SnAg₂EuS₄ (space group I222) was studied in r²SCAN, where its electric field gradient (EFG) V_zz at silver nuclei equals -13.0 ×10²¹ V/m², its Ag-site field-gradient asymmetry parameter equals 0.92, its electric field gradient (EFG) V_zz at europium nuclei equals -5.49 ×10²¹ V/m², its Eu-site field-gradient asymmetry parameter equals 0.09, its magnitude of C_Q(Eu) equals 120 MHz and its highest ν_NQR(Eu) equals 35.9 MHz. Within r²SCAN+rVV10, KFrTe (space group Pnma) is found to have an electric field gradient (EFG) V_zz at francium nuclei of 8.59 ×10²¹ V/m², a Fr-site field-gradient asymmetry parameter of 0.05, an electric field gradient (EFG) V_zz at potassium nuclei of 0.62 ×10²¹ V/m², a K-site field-gradient asymmetry parameter of 0.25, a magnitude of C_Q(K) of 0.903 MHz and a highest ν_NQR(K) of 0.456 MHz. Within r²SCAN+U, LaFeIrO6 (space group P312) is found to have an electric field gradient (EFG) V_zz at lanthanum nuclei of -6.94 ×10²¹ V/m², a La-site field-gradient asymmetry parameter of 0.00, a magnitude of C_Q(La) of 34.6 MHz, a highest ν_NQR(La) of 7.41 MHz, an electric field gradient (EFG) V_zz at iron nuclei of 1.95 ×10²¹ V/m² and a Fe-site field-gradient asymmetry parameter of 0.00. H₁₄SiC₄N₂F₆ (space group P1̄) was studied in r²SCAN+rVV10, where its electric field gradient (EFG) V_zz at nitrogen nuclei equals 1.86 ×10²¹ V/m², its N-site field-gradient asymmetry parameter equals 0.20, its magnitude of C_Q(N) equals 0.919 MHz, its highest ν_NQR(N) equals 0.736 MHz, its electric field gradient (EFG) V_zz at silicon nuclei equals -0.88 ×10²¹ V/m² and its Si-site field-gradient asymmetry parameter equals 0.38. Within r²SCAN, SnZn₂Ti₂ (space group Cmmm) is found to have an electric field gradient (EFG) V_zz at titanium nuclei of -3.53 ×10²¹ V/m², a Ti-site field-gradient asymmetry parameter of 0.73, a magnitude of C_Q(Ti) of 21.1 MHz, a highest ν_NQR(Ti) of 4.27 MHz, an electric field gradient (EFG) V_zz at zinc nuclei of -3.58 ×10²¹ V/m² and a Zn-site field-gradient asymmetry parameter of 0.53. Within r²SCAN, Al₂AgNi₃Hf₂ (space group P3m1) is found to have an electric field gradient (EFG) V_zz at silver nuclei of -6.45 ×10²¹ V/m² and an Ag-site field-gradient asymmetry parameter of 0.00. FrIn(SeO4)2 (space group P-3) was studied in r²SCAN, where its electric field gradient (EFG) V_zz at selenium nuclei equals -6.17 ×10²¹ V/m² and its Se-site field-gradient asymmetry parameter equals 0.00. ZnPd₂ (space group P2/m) was studied in r²SCAN, where its electric field gradient (EFG) V_zz at zinc nuclei equals -1.64 ×10²¹ V/m², its Zn-site field-gradient asymmetry parameter equals 0.73, its magnitude of C_Q(Zn) equals 4.85 MHz and its highest ν_NQR(Zn) equals 1.34 MHz. Within r²SCAN, FeV₇ (space group I4/mmm) is found to have an electric field gradient (EFG) V_zz at iron nuclei of 1.20 ×10²¹ V/m² and a Fe-site field-gradient asymmetry parameter of 0.00. Within r²SCAN, PdCuKSe₅ (space group P2₁/m) is found to have an electric field gradient (EFG) V_zz at potassium nuclei of -0.99 ×10²¹ V/m², a K-site field-gradient asymmetry parameter of 0.36, a magnitude of C_Q(K) of 1.44 MHz, a highest ν_NQR(K) of 0.737 MHz, an electric field gradient (EFG) V_zz at copper nuclei of 3.21 ×10²¹ V/m² and a Cu-site field-gradient asymmetry parameter of 0.01. AgRh₂NiSc₄ (space group R3̄m) was studied in r²SCAN, where its electric field gradient (EFG) V_zz at nickel nuclei equals 1.13 ×10²¹ V/m², its Ni-site field-gradient asymmetry parameter equals 0.00, its magnitude of C_Q(Ni) equals 4.41 MHz, its highest ν_NQR(Ni) equals 2.20 MHz, its electric field gradient (EFG) V_zz at rhodium nuclei equals -0.68 ×10²¹ V/m² and its Rh-site field-gradient asymmetry parameter equals 0.00. YLaO₂Br₂ (space group P4mm) was studied in r²SCAN+rVV10, where its electric field gradient (EFG) V_zz at lanthanum nuclei equals 6.89 ×10²¹ V/m², its La-site field-gradient asymmetry parameter equals 0.00, its magnitude of C_Q(La) equals 34.3 MHz, its highest ν_NQR(La) equals 7.35 MHz, its electric field gradient (EFG) V_zz at yttrium nuclei equals 10.1 ×10²¹ V/m² and its Y-site field-gradient asymmetry parameter equals 0.00. NiPd3Cu4 (space group P4/mmm) was studied in r²SCAN, where its electric field gradient (EFG) V_zz at nickel nuclei equals -7.32 ×10²¹ V/m², its Ni-site field-gradient asymmetry parameter equals 0.00, its magnitude of C_Q(Ni) equals 28.7 MHz and its highest ν_NQR(Ni) equals 14.3 MHz. C₁₂H₈O₃S (space group P1̄) was studied in r²SCAN+rVV10, where its electric field gradient (EFG) V_zz at sulfur nuclei equals -0.86 ×10²¹ V/m², its S-site field-gradient asymmetry parameter equals 0.77, its magnitude of C_Q(S) equals 1.45 MHz and its highest ν_NQR(S) equals 0.793 MHz. CsHIF7 (space group P-1) was studied in r²SCAN, where its electric field gradient (EFG) V_zz at cesium nuclei equals 3.61 ×10²¹ V/m², its Cs-site field-gradient asymmetry parameter equals 0.44, its magnitude of C_Q(Cs) equals 0.299 MHz, its highest ν_NQR(Cs) equals 0.063 MHz, its electric field gradient (EFG) V_zz at hydrogen nuclei equals 2.03 ×10²¹ V/m² and its H-site field-gradient asymmetry parameter equals 0.01. Within r²SCAN+rVV10, Cd₂MgI₆ (space group C2/m) is found to have an electric field gradient (EFG) V_zz at magnesium nuclei of 0.06 ×10²¹ V/m², a Mg-site field-gradient asymmetry parameter of 0.30, a magnitude of C_Q(Mg) of 0.289 MHz, a highest ν_NQR(Mg) of 0.085 MHz, an electric field gradient (EFG) V_zz at cadmium nuclei of -0.23 ×10²¹ V/m² and a Cd-site field-gradient asymmetry parameter of 0.75.